## Ba2AuIn3Sn4 [#115]
r2SCAN meta-GGA results
reflection dip wavelength λ_dip: 520 nm
reflectance at the dip: 56 %